Calculated properties

[a mean-field microkinetic model on optB88-vdW//rev-vdW-DF2 (worse than guessing on published processes)] thermal NiSi ALD (Ni(iPr-dad)2 → SiH3Cl) on the (111) face of NiSi terminated by both Ni and Si, doses: 10 Pa for 2 s then 100 Pa for 10 s, with 5 s purges, iPr-dad: 1,4-diisopropyl-1,4-diazabutadiene (remark: this model missed its lab check; growth from the precursor alone may be false; the model has no sink for the precursor's carbon, so any that stays limits growth; no growth of NiSi, with solid Si3N4 favoured; that may be false, as this functional puts deposition too far uphill): net Ni growth per cycle (300 °C) = 0.00 atoms/nm², net Si growth per cycle (300 °C) = 0.00 atoms/nm²
[a mean-field microkinetic model on optB88-vdW//rev-vdW-DF2 (worse than guessing on published processes)] thermal ALD of Ni2Si on Ni-terminated δ-Ni2Si(100) (axes b < a < c) from Ni(iPr-dad)2, then SiCl4, then H2, doses: 10 Pa for 2 s then 100 Pa for 10 s then 100 Pa for 10 s, with 5 s purges, iPr-dad: 1,4-diisopropyl-1,4-diazabutadiene (remark: this model missed its lab check; growth from the precursor alone may be false; the model has no sink for the precursor's carbon, so any that stays limits growth; self-limited growth, with solid Si3N4 favoured): net Ni growth per cycle (200 °C) = 1.9 atoms/nm², net Si growth per cycle (200 °C) = 0.98 atoms/nm²
[a mean-field microkinetic model on rev-vdW-DF2 (worse than guessing on published processes)] Ni(tmeda)Cl2/purge/SiH4/purge thermal ALD process for NiSi2 on NiSi2(111) (Si termination), doses: 10 Pa for 2 s then 100 Pa for 10 s, with 5 s purges, tmeda: tetramethylethylenediamine (remark: this model missed its lab check; growth from the precursor alone may be false; the model has no sink for the precursor's carbon, so any that stays limits growth; some by-products' volatility is assumed; saturation is unsure, as dense layers rebuild the surface; no growth of NiSi2; that may be false, as this functional puts deposition too far uphill): net Ni growth per cycle (100 °C) = 0.00 atoms/nm², net Si growth per cycle (100 °C) = 0.00 atoms/nm², net Ni growth per cycle (200 °C) = 0.14 atoms/nm², net Si growth per cycle (200 °C) = 0.068 atoms/nm²